Simulation summary

## AuLa2P2O(110) (C2/m, no. 12), film 8.0 angstroms in thickness
DFT-HSE06 results
electron affinity: 2.37 eV

## In5Nb2, slab model of the (100) surface, roughly 10 angstroms thick
DFT (LDA) results
work function Φ: 4.47 eV

## Mo13Ti13Si2C24 (P1, no. 1), pair in the middle configuration
DFT-r2SCAN results
average DOS within approximately ±0.4 eV of the Fermi level: 0.124 states/eV per atom
pair interaction energy E_int (negative values indicate attraction): -0.490 eV

## SnAu2Ba2(100) (Immm, no. 71), film 7.1 angstroms in thickness
DFT (LDA) results
remark: doubtful
average DOS within approximately ±0.2 eV of the Fermi level: 0.582 states/eV per atom

## GaPtGe (F-43m, no. 216), point defect Cu_Pt, 1/8 substitution
DFT-r2SCAN results
ΔE_sub: 1.53 eV

## CuAl5 (Pmmm)
MACE-MPA-0 (machine-learned potential) results
V/N: 15.5 Å^3/atom

## Ag6TiZr2Hf3 (Cmm2, no. 35)
DFT-PBEsol results
bulk modulus K: 128 GPa

## HfZrS2Se2 (P21/m), sheet, 4 layers
rVV10 results
electron affinity: 5.33 eV

## ZnRb2AsH (P2_1/m, no. 11)
PET-OMat-S (machine-learned potential) results
remark: without LO-TO splitting
highest phonon wavenumber at q = 0 (without LO–TO splitting): 1225 cm⁻¹

## AgScBaS2Se(110) (Cmcm, no. 63), film 11.5 angstroms in thickness
DFT-HSE06 results
electron affinity: 2.63 eV

## ordered Sn0.5Ge0.5S0.25Te0.75 (P-1, no. 2)
DFT-r2SCAN results
V/N: 27.9 Å^3/atom

## InCuAu(001) (I4/mmm, no. 139), film 13.6 angstroms in thickness
DFT-PBEsol results
E_surf: 0.79 J/m2